formula & case & theory & result \\
\hline
Ti-substituted Pca2₁ ZrO₂, 6.25% of cation sites & clamped to the polar phase's (001) plane at -3% biaxial strain, in its own lowest orientation, one quasi-random Zr30Ti2O64 cell & r²SCAN+rVV10 & average QTAIM atomic charge of Ti 2.35 e; average QTAIM atomic charge of Zr 2.69 e; average QTAIM atomic charge of O -1.33 e \\
Hf₀.₅Zr₀.₅O₂ in the tetragonal P42/nmc phase with 6.25% titanium substitution on the cation sublattice & clamped to the polar phase's (001) plane at -3% biaxial strain, in its own lowest orientation, one quasi-random Hf15Zr15Ti2O64 cell & r²SCAN+rVV10 & average QTAIM atomic charge of Ti 2.33 e; average QTAIM atomic charge of Hf 2.73 e; average QTAIM atomic charge of Zr 2.69 e; average QTAIM atomic charge of O -1.34 e \\